Simulation summary

B2GP-PLYP-D3(BJ)//ωB97X-D3(BJ) predicts that gas-phase C₂F₅I fragmentation yielding CF₂I and CF₃ (parent molecule: pentafluoroiodoethane) (remark: not checked against measurements) has an energy required to break the bond at T = 0 K of 3.74 eV.
r2SCAN-D4//ωB97X-D3(BJ) predicts that the gas-phase dissociation HfCpF3 → HfCpF2 + F (remark: not checked against measurements) has an energy required to break the bond at T = 0 K of 6.72 eV.
CCSD(T)//ωB97X-D3(BJ) gives cleavage of the Hf(OH)₂–O bond in gas-phase HfO(OH)₂ (remark: not checked against measurements) an energy required to break the bond at T = 0 K of 6.80 eV.
PBE0-D3(BJ)//ωB97X-D3(BJ) gives cleavage of the PO–F bond in gas-phase POF (remark: not checked against measurements) an energy required to break the bond at T = 0 K of 5.48 eV.
ωB97M-V//ωB97X-D3(BJ) predicts that the gas-phase dissociation AlH3(py) → AlH3 + pyridine (py: pyridine) (remark: not checked against measurements) has an energy required to break the bond at T = 0 K of 1.23 eV.
CCSD(T)//ωB97X-D3(BJ) gives gas-phase Rh(CO)(NH₃) fragmentation yielding Rh(NH₃) and CO (remark: not checked against measurements; spin-contaminated) an energy required to break the bond at T = 0 K of 2.74 eV.
CCSD(T)//ωB97X-D3(BJ) predicts that gas-phase Pt(CO)₂ fragmentation yielding Pt(CO) and CO (remark: not checked against measurements) has an energy required to break the bond at T = 0 K of 1.99 eV.
ωB97M-V//ωB97X-D3(BJ) predicts that gas-phase HNO₃ fragmentation yielding NO₂ and OH (parent molecule: nitric acid) (remark: not checked against measurements) has an energy required to break the bond at T = 0 K of 2.10 eV.
B2GP-PLYP-D3(BJ)//ωB97X-D3(BJ) gives gas-phase FeI₂(CO) fragmentation yielding FeI₂ and CO (remark: not checked against measurements) an energy required to break the bond at T = 0 K of 0.56 eV.
PBE0-D3(BJ)//ωB97X-D3(BJ) predicts that the gas-phase dissociation Ru(acac)(cod) → Ru(cod) + acac (acac: acetylacetonato, cod: 1,5-cyclooctadiene) (remark: not checked against measurements) has an energy required to break the bond at T = 0 K of 4.15 eV.
ωB97M-V//ωB97X-D3(BJ) gives the gas-phase dissociation Ta(NtBu)(NMe2) → Ta(NMe2) + NtBu (remark: not checked against measurements) an energy required to break the bond at T = 0 K of 5.77 eV.
CCSD(T)//ωB97X-D3(BJ) predicts that cleavage of the GaO–Cl bond in gas-phase GaOCl (remark: not checked against measurements) has an energy required to break the bond at T = 0 K of 3.73 eV.
ωB97M-V//ωB97X-D3(BJ) gives the gas-phase dissociation InMe2(nPr) → InMe(nPr) + CH3 (remark: not checked against measurements) an energy required to break the bond at T = 0 K of 2.74 eV.
B2GP-PLYP-D3(BJ)//ωB97X-D3(BJ) predicts that the gas-phase dissociation Mo(EtCp)(CO)2(NO) → Mo(CO)2(NO) + EtCp (remark: not checked against measurements; the double hybrid and the other functionals disagree; spin-contaminated) has an energy required to break the bond at T = 0 K of 6.08 eV.
ωB97M-V//ωB97X-D3(BJ) predicts that the gas-phase dissociation CrF3 → CrF2 + F (remark: not checked against measurements) has an energy required to break the bond at T = 0 K of 4.57 eV.
PBE0-D3(BJ)//ωB97X-D3(BJ) predicts that cleavage of the PbBr–Br bond in gas-phase PbBr₂ (remark: not checked against measurements) has an energy required to break the bond at T = 0 K of 2.93 eV.